Computed values

beta-Ga2O3 (space group C2/m), Ca on Ga's site next to interstitial Li, charge +1, spin 1/2, on the Ga site with 6 O at a mean 2.00 Å, about C1 symmetry, nucleus: Ca with 6 O at 2.14 to 2.31 Å, part of the defect, 2.31 Å from the atom with the most spin by PBEsol on HSE06 geometries (remark: the isotropic part lacks core polarization) → isotropic ⁴³Ca hyperfine coupling a 2.19 MHz, axial ⁴³Ca hyperfine coupling b (A∥ = a + 2b) -0.23 MHz
initially bare Cu(110), then modified (added Cl: 8.4 per nm²), recoil ejection of CuCl from the surface, kick along the outward normal to the group CuCl as a whole with ligands that it shared with its neighbours, which has 7 Cu-Cu, 1 Cu-Cl and 2 Cl-Cu bonds to the surface and whose Cu lies 1.82 Å below the highest atom, 0.72 nm² cell at 0 K by r2SCAN → mean length of its Cu-Cu bonds to the surface (before the kick) 2.53 Å, length of its Cu-Cl bond to the surface (before the kick) 2.33 Å, mean length of its Cl-Cu bonds to the surface (before the kick) 2.56 Å, Cu-Cl bond length within the group (before the kick) 2.32 Å, total Bader charge of the group (before the kick) -0.21 e, Bader charge of the kicked Cu (before the kick) 0.30 e
Nb on W's site beside F on S's site in free-standing monolayer 2H-WS2 by HSE06 (remark: not checked against measurements) → formation energy when neutral (from bcc Nb, F2 gas, bcc W and α-S) -2.39 eV
polar orthorhombic HfO₂ (space group Pca2₁), C_O–Si_Hf, charge +1, at a 4-fold site of O, C1 symmetry, local vibrational mode: the 4th highest of 4 by r2SCAN (remark: may lie within the host's longitudinal optical band) → share of the mode's kinetic energy (on the defect's Si) 0.27, share of the mode's kinetic energy (on an O 1.66 Å from the defect's Si, the higher in share of 2 such) 0.23, share of the mode's kinetic energy (on the defect's C) 0.13, share of the mode's kinetic energy (on an O 1.68 Å from the defect's Si) 0.13, share of the mode's kinetic energy (on an O 1.44 Å from the defect's C) 0.07, share of the mode's kinetic energy (on an O 1.66 Å from the defect's Si, the lower in share of 2 such) 0.04
reaction Ru(acac)2(CO)2* → Ru(acac)2(CO)* + CO* on Al-terminated RuAl(100) precovered with 1.9 CH3CH(CH2)CH3 per nm², 1.61 nm² cell, acac: acetylacetonate by harmonic transition-state theory on r2SCAN+rVV10//rev-vdW-DF2 (remark: the same calculation in rev-vdW-DF2 missed its lab check on clean surfaces' barriers; may be too fast, as any rise to the separated fragments isn't counted) → log10 of the forward rate constant in s⁻¹ (200 °C) 2.5, log10 of the forward rate constant in s⁻¹ (300 °C) 4.1, log10 of the forward rate constant in s⁻¹ (400 °C) 5.2, log10 of the reaction probability per collision from the gas (300 °C, if the layer doesn't block it) 0.0
interstitial-type H defect near the boundary of non-crystalline Al₂O₃ on non-crystalline Si₃N₄, site in a-Si₃N₄ at 4.0 Å from interface no. 2, coordinated by 1 N in the +1 state and by 1 N in the -1 state by HSE06 (remark: one site in one model; the H stays a proton, with its electrons on the stack's own atoms; this method missed its lab check; includes rebonding) → mass-weighted displacement ΔQ between the charge states (+1/-1) 9.7 amu^½ Å
In-Zn-O in the amorphous phase (In:Zn at. ratio 1:3), In atom (bonded to 5 O; to 6 O without the defect; 3.61 Å from the defect) at an O vacancy with one H 3.5 Å away (charge -1; as H on metal; the missing O was bonded to 1 In and 3 Zn; the metals nearest to the vacant site are Zn at 1.5 Å, Zn at 2.0 Å, Zn at 2.1 Å, In at 2.1 Å and In at 3.5 Å) by HSE06 on r2SCAN geometries (remark: such values missed their lab check, which had only other elements; a learned potential made the glass; it may ionize in a larger cell; metals trap two of the electrons, and in HSE06 such forms are almost never as stable as charge +1) → quadrupole coupling C_Q of ¹¹⁵In 302 MHz
a 5-atom Ta cluster on monolayer MoSe2, unreacted with the surface by r2SCAN+rVV10 (remark: this method missed its lab check; a larger cell may hold a lower, longer shape; rests on an intact structure that is metastable against reacting with the surface; the flat form isn't level) → energy of the heaped or upright form less the flat-lying form -1.84 eV
NiSi₂ (space group Fm-3m), bound H–vacancy pair, with the vacancy on the Si site, by PBEsol on rescaled r2SCAN geometries (remark: not checked against measurements) → log10 of the vacancies per host atom needed to trap half of the H (100 °C) -14.5, log10 of the vacancies per host atom needed to trap half of the H (400 °C) -8.6, log10 of the vacancies per host atom needed to trap half of the H (800 °C) -5.7
an As vacancy with added 2 H near the interface of Al2O3 on cation-terminated In0.5Ga0.5As(001), 2.0 Å into the In0.5Ga0.5As from interface 1, the upper cation-terminated (001) face of In0.5Ga0.5As against Al2O3 by r2SCAN (remark: one site in one model; one charge is only metastable; includes a wider rearrangement of the stack; the same calculation in HSE06 missed its lab check) → transition level above valence band of In0.5Ga0.5As (+1/0) 0.52 eV, transition level above valence band of In0.5Ga0.5As (+1/-1) 0.39 eV, transition level above valence band of In0.5Ga0.5As (0/-1) 0.26 eV
corundum (Al₂O₃), Hf_Al–N_O, charge +1, spin 1/2, about C1 symmetry, nucleus: O with 4 Al at 1.85 to 2.02 Å, 2.62 Å from the atom with the most spin by HSE06 → principal ¹⁷O hyperfine value (smallest in size) -7.49 MHz, principal ¹⁷O hyperfine value (middle in size) -7.52 MHz, principal ¹⁷O hyperfine value (largest in size) -31.2 MHz, core-polarization part of the isotropic ¹⁷O hyperfine coupling 6.17 MHz
amorphous In-Ga-Zn oxide (In:Ga:Zn = 3:2:1), O atom (bonded to 2 In, 1 Ga and 1 Zn; 2.15 Å from the defect) at an O vacancy (charge 0; the missing O was bonded to 1 In, 1 Ga and 1 Zn; nearest metals Zn at 2.1 Å, In at 2.3 Å, Ga at 2.5 Å, Ga at 2.6 Å and Zn at 3.2 Å) by LAK on r2SCAN geometries (remark: such values missed their lab check; a learned potential made the glass) → quadrupole coupling C_Q of ¹⁷O 1.87 MHz
reaction Ni(EtCp)* → Ni* + (EtCp)* on Ni/Si-terminated NiSi(010) (axes b < a < c) by rev-vdW-DF2 (remark: this method puts whole depositions too far uphill) → reaction energy (each species adsorbed separately) -0.26 eV
β-Si₃N₄(0001) surface with 6.0 NH₂ and 6.0 NH groups per nm², O atom (in C6H14O3V; bonded to V) of the adsorbed product of the step N-H* + VO(OiPr)3 → N-VO(OiPr)2* + iPrOH, at a coverage of 0.67/nm² by r2SCAN on r2SCAN+rVV10 geometries (remark: the product may have lower forms) → Bader charge of O (ground state) -0.81 e
a bilayer of α-In2Se3-type In2S3 (fourfold side up) on α-In2Se3-type In2S3 (fourfold side down) with its upper layer shifted 5/12 of the cell's long diagonal from AbBcA AcBbA stacking, at -4% biaxial strain, sites lettered from the bottom, anions in capitals, AbBcA BaCcB is at 1/3 by r2SCAN+rVV10 (remark: not checked against measurements; a layer's own planes slip at some shifts, so it may keep its form only by symmetry) → energy relative to AbBcA BaCcB stacking 7.79 meV per unit cell, interlayer spacing between the facing atomic planes 3.101 Å, electrostatic potential step (vacuum above minus below) 10.6 mV
a-InGaZnO (In:Ga:Zn = 2:1:3), Ga atom (bonded to 4 O at 1.80 to 1.89 Å), defect-free, melt-quenched sample 6 by LAK on r2SCAN geometries (remark: such values missed their lab check; a learned potential made the glass) → quadrupole coupling C_Q of ⁷¹Ga 17.1 MHz
RhAl (space group Pm-3m), Os_Al by RPBE on r2SCAN geometries (remark: not checked against measurements) → solution energy (against bulk Os and bulk Al) 4.31 eV
low-cristobalite SiO₂(101) (single-silanol coverage: 4.9 nm⁻²), band of the torsion of OH bonded to Si (one mode per cell) at the reacting site before the step O-HfCl3* + tBuOH → O-HfCl2(OtBu)* + HCl (earlier: HfCl4 binds at O-H and loses Cl as HCl), 1.6 nm² supercell by rev-vdW-DF2 (remark: not checked against measurements) → infrared intensity (per cell, field normal to the surface) 2.9 km/mol
A-La₂O₃, Fe_La, spin state with total moment 6 μB for defect charge +1 and 5 μB for defect charge 0 by HSE06 + one-dimensional multiphonon theory (remark: the host also self-traps holes; from an extrapolated curve; such values missed their lab check badly, and real capture can be far faster) → direct multiphonon capture cross-section at 300 K (hole capture at charge 0) 2.7e-15 cm², direct multiphonon capture cross-section at 150 K (hole capture at charge 0) 3.3e-15 cm², direct multiphonon capture cross-section at 450 K (hole capture at charge 0) 2.3e-15 cm², direct multiphonon capture coefficient at 300 K (hole capture at charge 0) 2.1e-08 cm³/s, activation energy of the capture cross-section near 300 K (hole capture at charge 0) -0.01 eV
monoclinic ZrO2 (space group P21/c), Ca on Zr's site next to Nb on Zr's site, charge -1 by r2SCAN → Bader charge of O (one atom 0.6 Å from the defect's centre) -1.17 e, Bader charge of O (mean over 2 atoms 2.4 Å from the defect's centre) -1.31 e, Bader charge of O (one atom 2.6 Å from the defect's centre) -1.28 e, Bader charge of O (one atom 2.9 Å from the defect's centre, the lower in value of 2 sorts there) -1.34 e, Bader charge of O (one atom 2.9 Å from the defect's centre, the higher in value of 2 sorts there) -1.24 e, Bader charge of O (one atom 3.0 Å from the defect's centre, the lower in value of 2 sorts there) -1.35 e
all-amorphous Al₂O₃-on-InGaZnO₄ stack, added F atom (bonded to 2 Al at 1.89 to 1.90 Å and 1 In at 2.40 Å; 0.7 Å into the amorphous Al2O3 from the interface) at an O vacancy with added 2 F (charge 0; 0.5 Å into the amorphous Al2O3 from the interface) in a stack by PBEsol ΔSCF on HSE06 geometries (remark: atoms' shifts narrowly missed their lab check; one small model of the interface; includes a wider rearrangement of the stack; atoms move off their sites) → core-level F 1s binding energy (on a scale that puts the mean O 1s line of the amorphous Al2O3 at 531 eV, calibrated to one measured line of each element) 685.97 eV
HfB2 (space group P6/mmm), Sc migration by the vacancy mechanism, on Hf's site, paired with a vacancy of Hf by RPBE on r2SCAN geometries (remark: the same calculation in r2SCAN missed its lab check; may not be converged with the cell's size) → activation energy of diffusion at a fixed vacancy concentration 6.37 eV
VN (space group P-6m2), La_V, element-rich limits at μi = μi(pure element) or where a vacancy formation energy reaches zero, other compounds neglected by r2SCAN (remark: not checked against measurements) → solution energy (V-rich, La from bulk La) 7.62 eV, solution energy (N-rich, La from bulk La) 4.91 eV
the gas-phase ligand exchange MoH(O)2Cl + AlH3 → MoH2(O)2 + AlH2Cl by PBE0-D3(BJ)//ωB97X-D3(BJ) (remark: not checked against measurements) → reaction enthalpy at 298 K -10.3 kJ/mol